DFT results

Task: estimate the r2SCAN+D3(BJ) result for Br substituting for Te (site 2 of 4) in InGa7Te4S4 (P3m1) (1 in 12).
Answer: unit cell dimension a 3.859 Å, lattice parameter c 32.72 Å, average of the 3 shortest interatomic distances from the doping site 2.633 Å and atomic volume change ΔΩ/Ω$_{0}$ -0.377 %

Task: estimate the HSE12 result for a sheet of In6Ga2TeSe7 (Cm) (1 layer).
Answer: theoretical minimum direct band gap 2.639 eV

Task: estimate the DFT (r2SCAN) result for the (100) surface of Nb8Ni (I4/mmm) (9.6 Å film).
Answer: surface energy σ 2.6 J/m2

Task: estimate the DFT (r2SCAN) result for Sr$_{2}$Ca$_{2}$SnPb$_{3}$Te$_{8}$ (C2/m, No. 12).
Answer: enthalpy of formation -1.2 eV/atom

Task: estimate the hybrid DFT (HSE06) result for V4Rh5 (I4/mmm).
Answer: theoretical E$_{g}$ 0.0 eV

Task: estimate the r2SCAN+D3(BJ)-ATM result for Al$_{3}$B$_{2}$As$_{5}$ (R3m, No. 160).
Answer: theoretical E$_{g}$ 0.8 eV

Q: What does DFT-PBEsol give for Li substituting for Mg (4-fold site) in Mg3BN3 (P4/mmm) (1 in 24) (remark: doubtful)?
A: The net spin magnetisation per cell is 0.113 Bohr magnetons and the max. atomic spin moment m$_{s}$ is 0.015 Bohr magnetons.

Q: What does DFT (r2SCAN) give for Ba2ScTiO6 (Fm-3m)?
A: The volume per atom is 14 Å³ per atom.

Q: What does PET-OMAD-S (machine-learned potential) give for ScTi$_{3}$As$_{2}$ (I4mm, No. 107)?
A: The volume per atom is 16 Å³ per atom.

Task: estimate the DFT-PBEsol result for Au substituting for Ge in In2Ge2O7 (Fd-3m) (1 in 8).
Answer: theoretical HOMO-LUMO energy gap ΔE$_{HL}$ 0.185 eV

Task: estimate the rev-vdW-DF2 result for Y on the Ba site ($\mathrm{Y_{Ba}}$) in tetragonal BTO (1 in every 8 substituted) (remark: doubtful: it includes the strain energy of another functional's geometry).
Answer: ΔE$_{sub}$ -0.4 eV

Task: estimate the HSE06+D3 result for BiSb$_{3}$S$_{2}$Te$_{4}$ (Pm, No. 6).
Answer: unit cell dimension a 7.405 Å, lattice parameter b 4.167 Å, lattice parameter c 10.35 Å, density 6.132 g/cm3, average nearest-neighbor distance ⟨d$_{NN}$⟩ 2.780 Å and β (conventional cell) 103.0 deg

Q: What does hybrid DFT (HSE06) give for a neutral S interstitial in Sr2B2S5 (P1) (36-atom cell, from the pure elements)?
A: The E$_{f}$ is 0.2 eV.

Q: What does MACE-MPA-0 (machine-learned potential) give for the (100) surface plane of In$_{8}$Sn$_{3}$ (C2/m, No. 12) (10.2 Å slab)?
A: The surface energy σ is 0.3 J/m2.

Q: What does r2SCAN+D3(BJ) give for Pt on the Au site ($\mathrm{Pt_{Au}}$) (next to 2 Br) in Au$_{4}$FBr$_{3}$ (Cmm2, No. 35) (1 in every 16 substituted) (remark: doubtful: the moment doesn't fit the electron count, so bands are partly filled on this k-mesh)?
A: The theoretical largest energy gap near the Fermi level is 0.761 eV and the theoretical HOMO-LUMO energy gap ΔE$_{HL}$ is 0.000 eV.

Task: estimate the HISS+SOC result for the (100) surface plane of CsLiCu$_{2}$Br$_{4}$ (I222, No. 23) (9.8 Å slab).
Answer: CBM depth below vacuum 2.5 eV

Task: estimate the r2SCAN+rVV10 result for a 2D slab of Mg$_{2}$Al$_{2}$S$_{2}$Se$_{3}$ (P$\bar{3}$m1, No. 164) (N = 2 layers).
Answer: theoretical minimum direct band gap 2.161 eV

Task: estimate the optB86b-vdW result for the (001) surface plane of LaAu$_{4}$ (I4/mmm, No. 139) (9.7 Å slab).
Answer: N(E) within ~0.2 eV of E$_{F}$ 0.375 states/eV per atom

Task: estimate the r2SCAN+rVV10 result for a sheet of Hf3Te2 (I4/mmm) (1 layer).
Answer: N(E) within ~0.2 eV of E$_{F}$ 0.393 states/eV per atom

Q: What does DFT-PBEsol give for the (010) surface of CrCo5 (Amm2) (7.4 Å film) (remark: doubtful)?
A: The average nearest-neighbor distance ⟨d$_{NN}$⟩ is 2.382 Å, the slab thickness between the outermost nuclei is 6.312 Å and the minimum atomic pair distance r$_{min}$ is 2.339 Å.

Task: estimate the GAM result for a neutral Se vacancy (7-fold site) in Na6CoSe4 (P63mc) (44-atom cell).
Answer: max. atomic spin moment m$_{s}$ 2.193 Bohr magnetons

Task: estimate the SCAN+rVV10 result for Ag$_{2}$PtF$_{6}$ (R$\bar{3}$, No. 148).
Answer: theoretical largest energy gap near the Fermi level 2.505 eV and theoretical HOMO-LUMO energy gap ΔE$_{HL}$ 2.505 eV

Q: What does optB88-vdW give for Rb$_{2}$CuTaSe$_{4}$ (Fddd, No. 70) (remark: doubtful: it includes the strain energy of another functional's geometry)?
A: The enthalpy of formation is -1.0 eV/atom.

Q: What does HISS give for a 2D slab of Sn$_{3}$ZnO$_{4}$ (Amm2, No. 38) (N = 3 layers) (remark: doubtful)?
A: The electron effective mass is 0.69 m₀.

Q: What does MACE-MPA-0+D3(BJ) (machine-learned potential) give for Y$_{4}$AlGa$_{3}$O$_{12}$ (P$\bar{1}$, No. 2)?
A: The enthalpy of formation is -3.1 eV/atom.

Q: What does DFT (LDA) give for P on the N site ($\mathrm{P_{N}}$) (site 2 of 2) in Hf$_{4}$InN$_{3}$ (P6$_{3}$/mmc, No. 194) (1 in every 18 substituted)?
A: The N(E) within ~0.4 eV of E$_{F}$ is 0.256 states/eV per atom.

Q: What does DFT-PBEsol give for Zn on the Al site ($\mathrm{Zn_{Al}}$) in HfAuAl (F$\bar{4}$3m, No. 216) (1 in every 16 substituted)?
A: The theoretical largest energy gap near the Fermi level is 0.557 eV and the theoretical HOMO-LUMO energy gap ΔE$_{HL}$ is 0.000 eV.

Q: What does r2SCAN+rVV10 give for neutral Co on the Ni site ($\mathrm{Co_{Ni}}$) in Fe$_{4}$Co$_{3}$Ni (Pmmm, No. 47) (periodic cell with 32 atoms)?
A: The N(E) within ~0.4 eV of E$_{F}$ is 0.610 states/eV per atom, the degree of spin polarisation around E$_{F}$ is -56.03 %, the net spin magnetisation per cell is 74.24 Bohr magnetons and the max. atomic spin moment m$_{s}$ is 3.107 Bohr magnetons.

Q: What does HSE06+D3 give for a sheet of KPb2C2O6F (P63/mmc) (1 layer)?
A: The cleavage energy E$_{cl}$ is 0.4 J/m2.

Q: What does DFT (r2SCAN) give for Pb$_{5}$CdS$_{6}$ (P$\bar{3}$m1, No. 164)?
A: The volume per atom is 25 Å³ per atom.

Q: What does hybrid DFT (HSE06) give for the (010) surface plane of ZrSSe (Pnma, No. 62) (5.8 Å slab)?
A: The theoretical minimum direct band gap is 1.458 eV.

Q: What does rev-vdW-DF2 give for As on the Ge site ($\mathrm{As_{Ge}}$) (next to 1 Ga and 2 Ge) in Ca$_{3}$Ga$_{2}$Ge$_{4}$ (C2/m, No. 12) (1 in every 12 substituted)?
A: The N(E) within ~0.4 eV of E$_{F}$ is 0.266 states/eV per atom.